ZnCdTe$_2$ in R3m, no. 160, -1% biaxial strain in the (0001) plane by bond-order (force field) => minimum optical phonon frequency ω$_{min}$ at the Γ point (imaginary modes negative) 61.75 1/cm